Ca/Mo co-doped orthorhombic Pbcn HfO2 with 6.25% Ca and 6.25% Mo on the cation sites, stress-free, Hf28Ca2Mo2O64 SQS supercell, one configuration / r2SCAN+rVV10 (remark: not checked against measurements) / relative energy (polar Pca2_1 phase = 0): 50.3 meV per formula unit
12.5 cat% Ge-doped t-ZrO2 (P42/nmc) with dopants filling, one after another, neighboring cation layers normal to the polar-phase a axis, σ = 0, Zr28Ge4O64 supercell / r2SCAN+rVV10 (remark: this method missed its lab check) / relative energy (polar Pca2_1 phase = 0): 9.0 meV per formula unit
silicon-doped Hf0.5Zr0.5O2, monoclinic P21/c polymorph, 3.12% cation-site doping, stress-free, Zr16Hf15SiO64 SQS supercell, one configuration / HSE06 on r2SCAN+rVV10 geometries (remark: not checked against measurements) / relative energy (polar Pca2_1 phase = 0): -66.0 meV per formula unit
monoclinic P21/c HfO2 with 3.12% cation-site Co doping and 1.56% of O sites vacant for charge compensation, stress-free, Hf31CoO63 SQS supercell, one configuration / DFT-PBEsol (remark: not checked against measurements) / relative energy (polar Pca2_1 phase = 0): -62.2 meV per formula unit
m-ZrO2 (space group P21/c) with substitutional Gd at 6.25% and Ge at 3.12% of cation sites plus charge-compensating vacancies at 1.56% of O sites, stress-free, Zr29Gd2GeO63 SQS supercell, one configuration / r2SCAN+rVV10 (remark: not checked against measurements) / relative energy (polar Pca2_1 phase = 0): -18.4 meV per formula unit
monoclinic (P21/c) HfO2 with Si on 3.12% of the cation sites and uncompensated vacancies on 3.12% of the O sites, stress-free, one quasi-random Hf31SiO62 cell / r2SCAN+rVV10 (remark: not checked against measurements) / relative energy (polar Pca2_1 phase = 0): -58.3 meV per formula unit
tetragonal (P42/nmc) HfO2 doped with Mo on 6.25% of the cation sites and charge-compensating vacancies on 3.12% of the cation sites, stress-free, Hf29Mo2O64 SQS supercell, one configuration / HSE06 on r2SCAN+rVV10 geometries (remark: the same calculation in r2SCAN+rVV10 missed its lab check; the tetragonal cell is distorted, and is tetragonal only on average) / relative energy (polar Pca2_1 phase = 0): 12.8 meV per formula unit
Ga+Ta co-substituted Hf0.5Zr0.5O2 with the tetragonal P42/nmc structure (cation-site fractions: 3.12% Ga, 3.12% Ta), stress-free, Hf15Zr15GaTaO64 SQS supercell, one configuration / DFT-PBEsol (remark: the same calculation in r2SCAN+rVV10 missed its lab check) / relative energy (polar Pca2_1 phase = 0): 33.9 meV per formula unit
t-phase ZrO2 (P42/nmc) with 18.8% Sb (cation-site basis) and 4.69% compensating O vacancies (O-site basis), stress-free, Zr26Sb6O61 SQS supercell, one configuration / DFT (LDA) (remark: the same calculation in r2SCAN+rVV10 missed its lab check; the tetragonal cell is distorted, and is tetragonal only on average) / relative energy (polar Pca2_1 phase = 0): -39.2 meV per formula unit
monoclinic P21/c ZrO2 with 6.25% cation-site Sc doping and 1.56% of O sites vacant for charge compensation, stress-free, Zr30Sc2O63 SQS supercell, one configuration / DFT-PBEsol (remark: not checked against measurements) / relative energy (polar Pca2_1 phase = 0): -52.3 meV per formula unit
antipolar orthorhombic (Pbca) Hf0.5Zr0.5O2 with La on 3.12% of the cation sites, Y on 3.12% of the cation sites and compensating vacancies on 1.56% of the O sites, stress-free, one quasi-random Hf15Zr15LaYO63 cell / r2SCAN+rVV10 (remark: not checked against measurements) / relative energy (polar Pca2_1 phase = 0): -14.7 meV per formula unit
tetragonal ZrO2 (P42/nmc) whose cation sites are 6.25% La and 6.25% Y and whose O sites are 3.12% vacant for charge compensation, stress-free, Zr28La2Y2O62 SQS supercell, one configuration / DFT-r2SCAN (remark: the same calculation in r2SCAN+rVV10 missed its lab check; the polar phase is strongly distorted) / relative energy (polar Pca2_1 phase = 0): -25.2 meV per formula unit
monoclinic (P21/c) HfO2 with Al on 12.5% of the cation sites, Ti on 6.25% of the cation sites and compensating vacancies on 3.12% of the O sites, stress-free, one quasi-random Hf26Al4Ti2O62 cell / DFT (LDA) (remark: not checked against measurements; the polar phase is strongly distorted) / relative energy (polar Pca2_1 phase = 0): -64.4 meV per formula unit
(Lu, Nb) co-doped monoclinic ZrO2 (P21/c) with 12.5% Lu and 12.5% Nb on the cation sites, stress-free, Zr24Lu4Nb4O64 SQS supercell, one configuration / DFT-r2SCAN (remark: not checked against measurements) / relative energy (polar Pca2_1 phase = 0): -38.0 meV per formula unit
antipolar Pbca polymorph of HfO2 co-substituted with gadolinium (3.12% of metal sites) and scandium (3.12% of metal sites) and compensated by oxygen vacancies (1.56% of oxygen sites), stress-free, Hf30GdScO63 SQS supercell, one configuration / DFT-PBEsol (remark: not checked against measurements) / relative energy (polar Pca2_1 phase = 0): -11.7 meV per formula unit
(In, Nb) co-doped monoclinic ZrO2 (P21/c) with 6.25% In and 6.25% Nb on the cation sites, stress-free, Zr28In2Nb2O64 SQS supercell, one configuration / DFT (LDA) (remark: not checked against measurements) / relative energy (polar Pca2_1 phase = 0): -32.1 meV per formula unit
tetragonal (P42/nmc) HfO2 with Al on 6.25% of the cation sites, Y on 6.25% of the cation sites and compensating vacancies on 3.12% of the O sites, stress-free, one quasi-random Hf28Al2Y2O62 cell / HSE06 on r2SCAN+rVV10 geometries (remark: the same calculation in r2SCAN+rVV10 missed its lab check; the polar phase is strongly distorted; the tetragonal cell is distorted, and is tetragonal only on average) / relative energy (polar Pca2_1 phase = 0): -44.5 meV per formula unit
La/Nb co-doped orthorhombic Pbcn HfO2 with 3.12% La and 3.12% Nb on the cation sites, stress-free, Hf30LaNbO64 SQS supercell, one configuration / HSE06 on r2SCAN+rVV10 geometries (remark: not checked against measurements) / relative energy (polar Pca2_1 phase = 0): -11.9 meV per formula unit
monoclinic (P21/c) HfO2 with Ti on 6.25% of the cation sites, stress-free, one quasi-random Hf30Ti2O64 cell / DFT-PBEsol (remark: not checked against measurements) / relative energy (polar Pca2_1 phase = 0): -64.9 meV per formula unit
tetragonal (P42/nmc) Hf0.5Zr0.5O2 with Y on 12.5% of the cation sites, Ge on 6.25% of the cation sites and compensating vacancies on 3.12% of the O sites, stress-free, one quasi-random Hf13Zr13Y4Ge2O62 cell / HSE06 on r2SCAN+rVV10 geometries (remark: the same calculation in r2SCAN+rVV10 missed its lab check) / relative energy (polar Pca2_1 phase = 0): -34.1 meV per formula unit
Ge:Hf0.5Zr0.5O2, monoclinic P21/c, with Ge on 6.25% of cation sites and uncompensated V_O on 3.12% of O sites, stress-free, Hf15Zr15Ge2O62 SQS supercell, one configuration / HSE06 on r2SCAN+rVV10 geometries (remark: not checked against measurements) / relative energy (polar Pca2_1 phase = 0): -43.9 meV per formula unit
tetragonal (P42/nmc) ZrO2 with Ca on 3.12% of the cation sites and Mo on 3.12% of the cation sites, stress-free, one quasi-random Zr30CaMoO64 cell / r2SCAN+rVV10 (remark: this method missed its lab check) / relative energy (polar Pca2_1 phase = 0): 2.7 meV per formula unit
monoclinic (P21/c) ZrO2 with Ce on 12.5% of the cation sites, stress-free, one quasi-random Zr28Ce4O64 cell / HSE06 on r2SCAN+rVV10 geometries (remark: not checked against measurements) / relative energy (polar Pca2_1 phase = 0): -42.7 meV per formula unit
t-phase ZrO2 (P42/nmc) with 12.5% Fe (cation-site basis) and 3.12% compensating O vacancies (O-site basis), stress-free, Zr28Fe4O62 SQS supercell, one configuration / HSE06 on r2SCAN+rVV10 geometries (remark: the same calculation in r2SCAN+rVV10 missed its lab check; the tetragonal cell is distorted, and is tetragonal only on average) / relative energy (polar Pca2_1 phase = 0): -18.7 meV per formula unit